First-principles data

[RPBE//rev-vdW-DF2] CH₃C(CH₂)(CH₃)N(ads) → CH₃C(CH₃)N(ads) + CH₂(ads) on Mo(321) (remark: not checked against measurements): reaction energy E_rxn, non-interacting separate adsorbates = 0.05 eV
[r2SCAN+rVV10] Ru(0001) (clean surface), reaction RuO4 → RuO3* + O* at a full inhibitor layer of butanal (bound by butanal → C4H7O* + ½ H2; 3.8 per nm²), less one molecule per cell,, 1.57 nm² cell (remark: not checked against measurements; the inhibitors move aside, over an unknown barrier): energy change of reaction from isolated reactants to adsorbed products = -4.50 eV